* PrBi2O4Br in P4/mmm: r2SCAN + spin-orbit coupling a-axis electrical conductivity per relaxation time σ/τ of the undoped material at 900 K 0.0012 ×10¹⁸ per Ω m s, intrinsic σ/τ along c at 900 K 0.00054 ×10¹⁸ per Ω m s